At the DD-r²SCAN + one-dimensional multiphonon theory with HSE06 coupling level, Sn on In's site next to a vacancy of Zn in InGaZnO4 (P2/m) (with its cations ordered, on the In site with 6 O neighbours at a mean 2.19 Å, net spin 1 μB at charge 0 and 0 μB at charge -1) (remark: one charge is never the lowest (negative U); the carrier changes its orbital on the way; such values missed their lab check badly, and real capture can be far faster) shows a direct non-radiative multiphonon capture cross-section for electrons at 300 K, defect initially in charge state 0 of 1.9e-19 cm². According to ωB97X-D3(BJ), the oxidative addition [Rh(Me-amd)(CO)] + HF → [RhH(Me-amd)F(CO)] in the gas phase (Me-amd: N,N'-dimethylacetamidinate) has a r_F–H (broken bond, product geometry) of 2.71 Å, a BO_Mayer(F–H) of the broken bond in the product of 0.00, an interatomic distance R(Rh-F) of the newly created bond in the product of 1.95 Å, a MBO of the newly formed Rh–F bond in the product of 0.67, an interatomic distance R(Rh-H) of the newly created bond in the product of 1.49 Å and a MBO of the newly formed Rh–H bond in the product of 0.96. According to rev-vdW-DF2, the surface reaction CH2NH2_ads → CHNH2_ads + H_ads on single-crystal Pt(111) (remark: not checked against measurements) has a Δ_rE for separately adsorbed species of 0.02 eV. According to DFT (r2SCAN), a Zn atom (bonded to 4 O; 2.82 Å from the defect) at an O vacancy (charge 0; the missing O was bonded to 1 In and 2 Zn; nearest metals Zn at 1.6 Å, Zn at 1.6 Å, In at 2.1 Å, Zn at 2.8 Å and In at 3.0 Å) in amorphous In-Ga-Zn oxide (In:Ga:Zn = 1:1:2) (remark: not checked against measurements; a learned potential made the glass; with the core hole its sign may differ) has an initial-state ΔBE(Zn 1s) vs. the Zn mean in the defect-free film of 0.04 eV and a Zn 1s binding energy shift without final-state effects, relative to the same atom in the absence of the defect of 0.06 eV. At the DFT-PBEsol level, cation-deficient wurtzite AlN with 2.08% of cation sites vacant to compensate Zr on 6.25% of cation sites (film orientation (0001), biaxial strain +2%, one Al44Zr3N48 SQS, switching path: uniform, via layered hexagonal) (remark: not checked against measurements) shows a ΔE_sw (switching barrier) of 168.7 meV per formula unit, an end-point energy difference of the switching path (final minus initial) at fixed dopant arrangement of 0.1 meV per formula unit and a P_s = ΔP/2 along the c axis of 113.2 μC/cm2. According to r²SCAN+rVV10, a Cl atom (in Cl4Ta; bonded to Ta; Cl-Ta 2.33 Å; one of 2 alike) of reacted TaCl5 (split into Cl4Ta (on O and Zn) and Cl (on Zn)) on hydroxylated wurtzite ZnO(0001) with a bridging OH density of 5.6 × 10¹⁴ cm⁻² (surface coverage 0.92 nm⁻²) (remark: the slab has an unscreened polarization field; other products may be lower) has a z coordinate relative to the highest non-hydrogen atom of the slab without adsorbate of 3.5 Å. According to PBEsol + Boltzmann transport, LiIr3 (Imm2) (remark: the same calculation in r2SCAN missed its lab check) has a ρ_ph along the a axis at 373 K of 12.2 μΩ·cm, an electron-phonon resistivity at 373 K along [010] of 30.9 μΩ·cm, an electrical resistivity due to phonon scattering at 373 K, current along c of 22.2 μΩ·cm and a direction-averaged phonon-limited resistivity at 373 K of 18.8 μΩ·cm. According to rev-vdW-DF2, (Si_WV_S) pair in suspended monolayer 2H-WS2 (remark: such values missed their lab check) has a charge-state transition level (+/0) referenced to the VBM of 0.04 eV, a charge-state transition level (+/0) under the CBM of 1.83 eV, a (+1/0) transition level referenced to vacuum of -5.89 eV, a charge-state transition level (0/−) referenced to the VBM of 1.35 eV, a charge-state transition level (0/−) under the CBM of 0.51 eV and a (0/-1) transition level referenced to vacuum of -4.58 eV. At the r²SCAN molecular dynamics level, one impact of a neutral 25 eV Ar atom on one-layer-thick 2D WSe2 (at normal incidence, aiming point 0.1 Å from the highest-lying W atom, impact line 1.84 Å from a top Se and 1.87 Å from another top Se, slab temperature 0 K, depths taken below the host's highest atom, negative above it) (remark: one trajectory, not a mean) shows a potential energy change at 154.6 fs of 8.58 eV and a potential energy change at 283.2 fs of 14.56 eV. According to HISS, V_O near the SiO2/Si(001) interface, model 3 (0.9 Å into the Si from interface 1, total charge 0, reaction: among the atoms of Si-Si + NH3, a step that breaks N-H and forms Si-H) (remark: one path at one site in one model; a more direct path may be much lower; not checked against measurements) has an apparent activation energy relative to the separated neutral site and gas-phase NH3 of 0.27 eV. At the hybrid DFT (HSE06) level, an Al dangling bond (backed by three N) with Si in place of the Al near the interface of Si3N4 on the polar faces of Al0.25Ga0.75N (0.7 Å into the Al0.25Ga0.75N from interface 1, the metal face, (0001), of Al0.25Ga0.75N against Si3N4) (remark: one site in one model) shows a total spin magnetization in charge state +1 of 1 μB, a nearest-neighbor distance of the Si atom, to N, charge state +1 of 1.790 Å, an IAO charge of the Si atom, charge state +1 of 1.07 e and a maximum on-site spin moment from Hirshfeld partitioning, on Si, charge state +1 of 0.53 μB. At the PBEsol on r²SCAN geometries level, Re substituting for Ru in amorphous Ru80P20 (average over sites) (remark: the same calculation in r2SCAN missed its lab check; a learned potential made the glass; sites were chosen for an easy hop of the host's atom) shows an activation energy offset from ruthenium self-diffusion by vacancy hopping (migration energy difference minus vacancy binding energy) of 0.18 eV. At the r²SCAN+rVV10 level, non-polar orthorhombic (Pbcn) HfO2 with Ba on 3.12% of the cation sites and Mo on 3.12% of the cation sites (stress-free, one quasi-random Hf30BaMoO64 cell) shows a volume per cation of 36.60 Å^3. According to r²SCAN ΔSCF on r²SCAN+rVV10 geometries, an F atom (in F5Mo; bonded to Mo, and to Hf of the surface) of reacted MoF6 (split into F5MoO (with O from the slab, on Hf) and F (on Hf)) on hydroxylated monoclinic HfO2 (001) facet with 7.6 μ-OH groups per nm² (surface coverage 0.95 nm⁻²) (remark: not checked against measurements; other products may be lower) has a F 1s XPS chemical shift referenced to the F atom bonded to Mo in the free MoF6 molecule of -3.22 eV, a F 1s BE shift, initial-state part (reference: F bonded to Mo in gas-phase MoF6) of -2.46 eV and a screening contribution to the F 1s binding energy shift with respect to F bound to Mo in gaseous MoF6 of -0.76 eV. At the r²SCAN on HSE06 geometries level, the magnesium–hydrogen complex (Mg(Al)–H(i)) in wurtzite AlN (P6_3mc) (charge state -1, total spin 1/2, point group approx. Cs) (remark: this charge is never the stable one) shows a total spin population on the Al atoms of 0.08 electrons, a total spin population on the H atoms of 0.51 electrons, a total spin population on the Mg atoms of 0.00 electrons and a total spin population on the N atoms of 0.41 electrons. According to optB88-vdW//rev-vdW-DF2, BH3 adsorbed on the Ir(111) surface with 1.9 preadsorbed acetylacetonate ligands per nm² (1.61 nm² cell, acac: acetylacetonate) (remark: the same calculation in rev-vdW-DF2 missed its lab check on clean surfaces) has an adsorption energy, with more negative values meaning stronger binding of -2.39 eV.